Calculated properties

PET-OMat-S (machine-learned potential) gives Hg2S5Zn3 (space group R3m) a formation energy per atom of -0.51 eV/atom.
rev-vdW-DF2 gives a neutral Mo-on-Te antisite in MoSTe (space group P-3m1) (under +3% of biaxial strain in the (0001) plane (on the ordered crystal's own axes), 24-atom cell, from the pure elements) a formation energy of 4.20 eV.
SevenNet-l3i5 (machine-learned potential) gives Au2Mn (space group I4/mmm) a mean atomic volume of 17.0 Å³ per atom.
GGA-PBEsol predicts that the (10-10) surface plane of Cr3NiSb4 (space group P-3m1) (6.8 Å film) has a mean distance to the closest neighbouring atom of 2.604 Å, a height difference between the highest and lowest nuclei in the film of 5.733 Å and a shortest interatomic distance of 2.519 Å.
In experiments on GaSe (phase not stated), the electron affinity is 3.35 eV. HSE06@PBE predicts that a freestanding sheet of delta-GaSe (space group P6_3mc) (3 layers) has an electron affinity χ of 3.58 eV.
GGA-PBEsol gives the (0 1 0) surface plane of Mg3O5Zn2 (space group Immm) (4.2 Å film) a mean distance to the closest neighbouring atom of 2.106 Å, a height difference between the highest and lowest nuclei in the film of 2.245 Å and a shortest interatomic distance of 2.095 Å.
HSE06@PBE gives Al6As3P2Sb (space group Cm) a theoretical Eg of 1.79 eV.
Experiment gives bulk Ga0.5In0.5P (CuPt-ordered, R3m) a band gap of 1.85 eV (298 K, ordered alloy, smallest gap observed). PBE0@PBE predicts that the (11-20) surface plane of CuPt-ordered GaInP2 (space group R3m) (4.0 Å film) has a theoretical Eg of 3.31 eV.
PET-MAD-S 1.6+D3(BJ) (machine-learned potential) predicts that the (1 0 0) surface plane of CdHgS2 (space group Pmn2_1) (4.2 Å film) has a surface energy σ of 0.39 J m-2.
r²SCAN gives C2Ga13 (space group R-3m) (remark: doubtful) a N(E) within ~0.4 eV of EF of 0.247 states/eV per atom.
Experimentally, O2Zr (tetragonal, P42/nmc) has a smallest direct gap of 5.87 eV (film, nanostructure, 5 nm layers in Al2O3 nanolaminate, Al2O3 absorption subtracted, optical transmission and reflection). HSE06@PBE predicts that the (1 0 0) surface plane of tetragonal O2Zr (5.4 Å film) has a theoretical smallest valence-to-conduction band gap at the same k-point of 4.385 eV.
GGA-PBEsol predicts that IrCoNi2Si4 (space group Pm) has a theoretical Eg of 0.00 eV.
PBE+D4 predicts that a freestanding sheet of In2SeTe (remark: doubtful) has an ionization energy of 5.42 eV.
GGA-PBE predicts that HfZrSiGeO8 (space group P2) has a ρ of 5.669 g/cc, a mean distance to the closest neighbouring atom of 1.879 Å, a cell parameter a of 5.385 Å, a lattice constant b of 5.389 Å, a c-axis lattice parameter of 5.702 Å and a cell angle beta (conventional cell) of 118.1 degrees.
GGA-PBEsol gives Al2Ga2InN6Y (space group Cm) a mean atomic volume of 12.7 Å³ per atom.
GGA-PBEsol gives the (110) surface of delta-TiH2 (space group Fm-3m) (9.3 Å film) an electron work function of 3.22 eV.
r2SCAN+rVV10 gives the (0 0 1) surface plane of MoPt2-type Pt2V (16.9 Å film) a N(E) within ~0.2 eV of EF of 0.996 states/eV per atom.
GGA-PBEsol gives BrCl8Cs3Mg3 (space group Cm) an electron effective mass m* of 0.39 mₑ.
vdW-DF-C09 predicts that a freestanding sheet of HfS2Se2Sn (remark: doubtful) has an electron work function of 6.16 eV.
PET-OMat-S (machine-learned potential) predicts that Zn2Cd3S4Te (space group I-4m2) has a formation energy per atom of -0.63 eV/atom.
PET-OMAD-S (machine-learned potential) predicts that Ge2TeSe (space group Pm) has an arithmetic mean of the Voigt and Reuss shear moduli of 24.09 GPa, a Young's modulus (Voigt–Reuss–Hill average) of 60.74 GPa, an energy of mixing ΔE_mix (reference states: GeTe and GeSe, both in space group R3m) of 21.92 meV atom⁻¹, a Voigt-Reuss-Hill Poisson ratio ν_VRH of 0.261, a polycrystalline longitudinal sound velocity of 3.544 km/s and a speed of sound (shear waves, polycrystal) of 2.017 km/s.
LDA gives CMgMn3 (space group Pm-3m) a magnetization M of 1.02 μB per atom.
PBEsol+U predicts that Zn3WN4 (space group Pmn21) has a direction-averaged hole mass mh (harmonic mean) of 1.377 mₑ.
GGA-PBE predicts that the (1 0 0) surface plane of monoclinic AlGaO3 (5.8 Å film) has an electron affinity χ of 3.73 eV.